Computed values

transition-state theory on ωB97M-V//r2SCAN+rVV10 predicts that bis(cyclopentadienyl)ruthenium adsorbed on a full inhibitor layer of acetic acid (bound by AcOH + OH* → C2H3O2* + H2O; 0.7 per nm²) on methylated amorphous SiO₂ with 2.8 Si-CH₃/nm² and 1.4 OH/nm² (model of SiOCH) (lateral cell area 1.45 nm², under 10 Pa of gas) (remark: not checked against measurements; one patch of a glass that a learned potential made; the slab may have a lower form; with estimated vibrations) has a log₁₀ of the equilibrium fractional surface coverage of the undissociated molecule at 250 °C, reactions excluded of -7.1.